With HSE06, we obtain for a zinc-on-iron substitution (Zn_Fe) (site 2 of 2) in Fe6GeMn [P-6m2] (1 of 18 replaced) a mean density of states in a window of roughly ±0.4 eV centred on EF of 0.317 states/eV per atom, a spin polarization near EF of -32.55 %, a total spin moment ms of the cell of 62.43 μ_B and a largest atomic spin magnetic moment of 4.077 μ_B. Calculations on a tungsten-on-niobium substitution (W_Nb) in A15 AuNb3 (1 of 24 replaced) with r²SCAN+D3(BJ)-ATM yield a mean density of states in a window of roughly ±0.4 eV centred on EF of 1.127 states/eV per atom. Calculations on LaSn4Y3 [Cm] with r²SCAN+SOC yield a mean density of states in a window of roughly ±0.4 eV centred on EF of 0.569 states/eV per atom and an alloy formation enthalpy from the Cmcm parent compounds LaSn and YSn of 20.24 meV atom⁻¹. Calculations on a palladium-on-ruthenium substitution (Pd_Ru) in RuSiY [P4/nmm] (1 of 8 replaced) with PBEsol yield a mean density of states in a window of roughly ±0.4 eV centred on EF of 0.632 states/eV per atom. Calculations on a platinum-on-palladium substitution (Pt_Pd) in HfPd [Cmcm] (1 of 12 replaced) with PBEsol yield a mean density of states in a window of roughly ±0.4 eV centred on EF of 0.691 states/eV per atom. Calculations on a silicon-on-tin substitution (Si_Sn) (site 2 of 2) in Ge5Sn [P1] (1 of 6 replaced) with PBEsol yield a mean density of states in a window of roughly ±0.4 eV centred on EF of 0.060 states/eV per atom. Calculations on Al8B18Zr [R-3m] (large pair separation) with MS-B86bl yield a mean density of states in a window of roughly ±0.4 eV centred on EF of 0.126 states/eV per atom. Calculations on Sc6SeSi2Te3 [P-1] with HSE06 yield a mean density of states in a window of roughly ±0.4 eV centred on EF of 0.300 states/eV per atom. With LDA, we obtain for CuFeCoGe2 [P2/c] a mean density of states in a window of roughly ±0.4 eV centred on EF of 0.679 states/eV per atom. Calculations on a neutral nitrogen-on-carbon antisite (N_C) in CHfN3Zr3 [Pm-3m] (32 atoms per supercell) with r²SCAN+rVV10 yield a mean density of states in a window of roughly ±0.4 eV centred on EF of 0.299 states/eV per atom. With PBEsol, we obtain for a molybdenum-on-iron substitution (Mo_Fe) (site 1 of 2) in Fe4MnNi15 [P4/mmm] (x_Mo = 12.5%) a mean density of states in a window of roughly ±0.4 eV centred on EF of 0.889 states/eV per atom, a spin polarization near EF of -32.19 %, a total spin moment ms of the cell of 43 μ_B and a largest atomic spin magnetic moment of 3.269 μ_B. Calculations on a lithium-on-gold substitution (Li_Au) in Ag7Au3Zn [P3] (1 of 9 replaced) with HSE06 (remark: doubtful) yield a mean density of states in a window of roughly ±0.4 eV centred on EF of 0.212 states/eV per atom.